Simulation summary

RPBE//r²SCAN+rVV10 predicts that a rearranged form of bare monoclinic HfO2(001), after adsorbing 11.4 HCl per nm² (1.05 nm² cell) (remark: a rebuilt layer, which a real surface needn't reach) has a shift of the vacuum level from the unmodified surface, relative to the potential deep in the slab of 0.39 eV.
r²SCAN+rVV10 gives the H-terminated Si(111) surface, one H atop each top Si atom, after Cl substitution of 5.2 H nm⁻² (surface unit cell of 1.15 nm²) (remark: this method missed its lab check on level shifts) a shift of the vacuum level from the unmodified surface, relative to the potential deep in the slab of 0.90 eV.
HSE06//r²SCAN+rVV10 gives HF-treated Al$_2$O$_3$(0001) (alpha phase, bare before treatment, 2.9 molecules adsorbed per nm²) (surface unit cell of 1.37 nm²) a shift of the vacuum level from the unmodified surface, relative to the potential deep in the slab of 2.29 eV.
rev-vdW-DF2//r²SCAN+rVV10 predicts that restructured amorphous SiO$_2$ bearing OH groups, of which 2.8 per nm² have been replaced with fluorine (surface unit cell of 1.45 nm²) (remark: one patch of a glass that a learned potential made) has a shift of the vacuum level from the unmodified surface, relative to the potential deep in the slab of 0.63 eV.